Computed values

Compound & Space group & Method & Remark & Energy relative to the composition-weighted average of LiBiTi2O6 and LiBiHf2O6 in their R3 forms [meV atom⁻¹] \\
\hline
rhombohedral LiBiHfTiO6 & R3 & PBEsol & doubtful: the cell and its end members may not have kept one structure & 10.39 \\